First-principles data

Calculations on a neutral W vacancy (site 3 of 3) in W3MoSe8 (space group Pmm2) (24-atom cell) with GGA-PBE (remark: doubtful: the moment doesn't fit the electron count, so bands are partly filled on this k-mesh) yield a net spin magnetisation per cell of 0.721 Bohr magnetons and a largest local spin magnetic moment μ_spin of 0.141 Bohr magnetons.